Simulation summary

| crystal | space group | functional | E(VB) − E(VB−1) in the spin channel of the valence-band maximum [eV] |
|---|---|---|---|
| RbNa2CrF8 (rubidium sodium chromium fluoride) | P-1 | r2SCAN+U | 0.00 |
| YVO3 (yttrium vanadium oxide) | P21/c | r2SCAN+U | 0.03 |
| CaAg6F12 (calcium silver fluoride) | P-1 | r²SCAN | 0.01 |
| La6IrBr10 (lanthanum iridium bromide) | P-1 | r2SCAN+rVV10 | 0.05 |
| KPbFeOF6 | P21/m | r2SCAN+U | 0.01 |
| CaAg2F6 (calcium silver fluoride) | P-1 | r2SCAN+rVV10 | 0.03 |
| CsPoF6 | R-3m | r²SCAN | 0.00 |
| Zr6BCl14 | Cmce | r²SCAN | 0.00 |